DFT results

Al$_4$GaPt (space group I4$_1$/amd), (110) facet, 6.3-Å-thick slab
functional: r2SCAN+SOC
surface energy: 1.35 J/m²

Ga$_3$Zn$_3$V (space group R$\bar{3}$m)
functional: PBEsol
bulk modulus: 106 GPa

Cu$_2$Ag$_8$Mn (space group C2/m)
functional: HISS
net magnetic moment μ: 0.42 μB per atom

Al$_2$ZnSc$_2$ (space group P4/mbm), (100) facet, 13.1-Å-thick slab
functional: r2SCAN
electronic DOS in a window of about ±0.2 eV centered on the Fermi energy: 0.737 states/eV per atom

Al$_3$Cu$_7$ (space group C2/m), (100) facet, 6.4-Å-thick slab
functional: HSE06
work function Φ: 4.42 eV

Nb3Ir (space group Pm-3n), V substituting for Ir, 1 in 8
functional: r2SCAN+SOC
electronic DOS in a window of about ±0.4 eV centered on the Fermi energy: 0.691 states/eV per atom

VTi$_3$Ge$_4$Si$_4$ (space group C2), neutral Ge-site vacancy (v$_{Ge}$) (next to 3 Ge, 2 Si, 2 Ti and 3 V), 36-atom host supercell, chemical potentials taken from the elemental phases
functional: SOGGA11
remark: doubtful: it includes the strain energy of another functional's geometry
formation enthalpy: 1.07 eV

NpCo2 (space group Fd-3m), Au substituting for Co, 1 in 16
functional: MACE-MPA-0 (machine-learned potential)
energy of substitution: 0.37 eV

InCu$_2$Mg, (110)-cut slab, around 11 angstroms thick, outermost copper swapped out for zinc
functional: HSE06
remark: doubtful
work function Φ: 4.13 eV

AlB$_2$PAs$_2$ (space group Imm2), (100) facet, 5.3-Å-thick slab
functional: PBEsol
surface energy: 1.17 J/m²

Ga$_4$As$_2$PBi (space group P$\bar{4}$2m)
functional: PET-OMat-S+D3(BJ) (machine-learned potential)
VRH shear modulus G: 36.30 GPa
Young's modulus (Voigt–Reuss–Hill average): 90.73 GPa
maximum zone-centre phonon frequency ω$_{max}$ of the modelled cell: 314.7 1/cm
enthalpy of mixing ΔH$_{mix}$ from the P$\bar{4}$3m end members Ga$_4$As$_3$Bi and Ga$_4$P$_3$Bi: 3.175 meV per atom
Hill-averaged Poisson ratio: 0.250
longitudinal sound velocity v$_l$ (polycrystalline): 4.368 km s⁻¹

SnAuAg$_2$ (space group P4/mmm), neutral Au-site vacancy (VAu), supercell size: 32 atoms
functional: r2SCAN
electronic DOS in a window of about ±0.4 eV centered on the Fermi energy: 0.313 states/eV per atom

TiNi12 (space group I4/mmm), neutral Ni vacancy (10-fold site), 26-atom cell
functional: PBEsol
mean outward relaxation of the nearest neighbours around the defect: -0.064 Å
maximum atomic displacement in the host lattice: 0.149 Å

WBa$_2$O$_3$F$_4$ (space group Cc), substitutional H impurity at the O site (HO) (site 2 of 3), substitution level 1/12
functional: PBEsol
total magnetic moment per cell: 1 Bohr magnetons
maximum local spin moment: 0.324 Bohr magnetons

Al$_3$Cu (space group P$\bar{3}$m1)
functional: LDA
electronic DOS in a window of about ±0.4 eV centered on the Fermi energy: 0.357 states/eV per atom

Ir$_6$MoV (space group P$\bar{6}$m2), neutral Ir-site vacancy (v$_{Ir}$) (site 1 of 2), supercell size: 24 atoms
functional: r2SCAN
electronic DOS in a window of about ±0.4 eV centered on the Fermi energy: 0.544 states/eV per atom

AuTeSe (space group P2/c), neutral Au on the Se site (AuSe), supercell size: 24 atoms
functional: PBEsol
electronic DOS in a window of about ±0.4 eV centered on the Fermi energy: 0.386 states/eV per atom

Ga$_2$Rh$_2$Y (space group P4/nmm)
functional: r2SCAN
lattice parameter a: 4.236 Å
lattice parameter c: 9.884 Å
calculated density: 8.132 g/cm^3
average nearest-neighbour interatomic distance: 2.587 Å
minimum nearest-neighbour distance: 2.424 Å

Rb$_4$Cs$_4$TeSe$_3$ (space group I4mm)
functional: PBEsol
formation energy from the elements: -1.05 eV per atom

IrTiGe (space group P$\bar{6}$m2)
functional: r2SCAN+SOC
remark: doubtful: it includes the strain energy of another functional's geometry
formation energy from the elements: -0.75 eV per atom

Sc$_5$SbSe$_5$ (space group C2/m), (100) facet, 5.8-Å-thick slab
functional: r2SCAN+SOC
remark: doubtful: it includes the strain energy of another functional's geometry
surface energy: 1.40 J/m²

Sr2TaRuO6 (space group Fm-3m)
functional: r2SCAN
electronic DOS in a window of about ±0.4 eV centered on the Fermi energy: 0.286 states/eV per atom
spin polarization near the Fermi level: -81.22 %
maximum local spin moment: 0.779 Bohr magnetons

Ni$_5$GeS$_2$ (space group I4/mmm), free-standing 2D crystal, 1-layer slab
functional: LDA
calculated energy gap: 0.00 eV

CoIrTiGe (space group I$\bar{4}$m2), neutral Ge on the Co site (GeCo), 32-atom host supercell, chemical potentials taken from the elemental phases
functional: PBEsol
formation enthalpy: 2.01 eV